## SrFeCO2 [P4/mmm]
r²SCAN results
net moment: 0.36 μB/atom

## TiSc3O6 [P-62m], same cell size and shape as Y3TiO6
r²SCAN results
net moment: 0.06 μB/atom